Simulation summary

The Se_Si-B_Si complex in silicon-I (charge 0, spin 1/2, about Cs symmetry, nucleus: Si with 4 Si at 2.36 to 2.37 Å, 5.87 Å from the atom with the most spin, mean of 2 alike) was studied in HSE06 (remark: probably depends on the cell's size), where its spin density integrated over the atom's Voronoi cell equals 0.006 electrons, its atomic s spin population ρs (PAW sphere) equals 0.002 electrons and its p-orbital spin population in the atom's PAW sphere equals 0.001 electrons.